| compound | space group | case | functional | remark | result |
|---|---|---|---|---|---|
| cyclo[CH(O)CHCHCHCH]* + O* → cyclo[CCHCH(O)CHCH]* + OH* on Ir(211) | - | - | RPBE//rev-vdW-DF2 | not checked against measurements | reaction energy (each species adsorbed separately) 0.78 eV |
| tetragonal Si2 W1 | I4/mmm | magnesium diffusing by the vacancy mechanism, substitutional on the Si site, paired with V_Si | r²SCAN | not checked against measurements; may not be converged with the cell's size | solute-vacancy binding energy (positive if they attract) -0.23 eV |
| ZrSi2 | Cmcm | 0.2 at.% excess Si | PBEsol + dilute-defect thermodynamics | the same calculation in r2SCAN missed its lab check on diffusion in compounds | effective activation energy at 300 °C of diffusion by the Si vacancy, formation plus migration (along b) 3.48 eV; effective activation energy at 300 °C of diffusion by the Si interstitial, formation plus migration (along b) 3.58 eV |
| an O vacancy holding two H in amorphous In-Ga-Zn oxide (In:Ga:Zn = 1:2:1) | - | mean over sites | DD-PBE0 | a learned potential made the glass; not checked against measurements | transition level below conduction band (+2/0) -0.08 eV; transition level below conduction band (+2/0, after any downhill hop at each charge) 0.03 eV |